Simulation summary

Compound & Space group & System & Method & Result \\
\hline
α-ZrNI & #59 & temperature: 900, bands: hse06, carriers: electrons, doping: 18 & AMSET without the carriers' screening of phonons (r2SCAN's bands fitted to HSE06's, without spin-orbit coupling) & mobility of electrons at 900 K by AMSET 11 cm²/(V s); mobility of electrons at 900 K by AMSET along the second-best axis 15 cm²/(V s); share of polar phonons in the pure crystal's scattering of electrons at 900 K 94 %; rate at which polar phonons scatter electrons in the pure crystal at 900 K 316.9 per ps; mobility with 10¹⁸ electrons per cm³ at 900 K by AMSET 10 cm²/(V s); conductivity with 10¹⁸ electrons per cm³ at 900 K by AMSET 2 S/cm \\
ordered Mg$_{3}$As$_{1.5}$P$_{0.5}$ & #206 & - & AMSET without the carriers' screening of phonons (r2SCAN's bands fitted to HSE06's, with spin-orbit coupling) & mobility of electrons at 900 K by AMSET 30 cm²/(V s); peak power factor with electrons at 900 K by AMSET 14.1 μW/(cm K²); Seebeck coefficient with 10¹⁹ electrons per cm³ at 900 K by AMSET -352 μV/K; mobility of electrons at 900 K by AMSET along the second-best axis 30 cm²/(V s); rate at which polar phonons scatter electrons in the pure crystal at 900 K 167.3 per ps; share of polar phonons in the pure crystal's scattering of electrons at 900 K 98 % \\
lanthanum phosphide (LaP) & #194 & temperature: 900, bands: hse06, carriers: electrons, doping: 19 & AMSET without the carriers' screening of phonons (r2SCAN's bands fitted to HSE06's, with spin-orbit coupling) & mobility of electrons at 900 K by AMSET 36 cm²/(V s); mobility of electrons at 900 K by AMSET along the second-best axis 45 cm²/(V s); share of polar phonons in the pure crystal's scattering of electrons at 900 K 95 %; rate at which polar phonons scatter electrons in the pure crystal at 900 K 139.0 per ps; mobility with 10¹⁹ electrons per cm³ at 900 K by AMSET 35 cm²/(V s); conductivity with 10¹⁹ electrons per cm³ at 900 K by AMSET 178 S/cm \\
parsonsite (Pb$_{2}$UO$_{10}$P$_{2}$) & - & - & AMSET without the carriers' screening of phonons (r2SCAN's bands fitted to HSE06's, with spin-orbit coupling) & mobility of electrons at 900 K by AMSET 0.0 cm²/(V s); peak power factor with electrons at 900 K by AMSET 0.0 μW/(cm K²); Seebeck coefficient with 10¹⁹ electrons per cm³ at 900 K by AMSET -641 μV/K; peak figure of merit with electrons at 900 K for an assumed lattice 0.00; mobility of electrons at 900 K by AMSET along the second-best axis 0.0 cm²/(V s); rate at which polar phonons scatter electrons in the pure crystal at 900 K 1742.3 per ps \\